First-principles data

CH3CCHC on Ru(10-11) by rev-vdW-DF2 -> shortest bond from adsorbate C to surface Ru 2.07 Å, longest C-C bond length within the adsorbate 1.51 Å, longest C-H bond length within the adsorbate 1.12 Å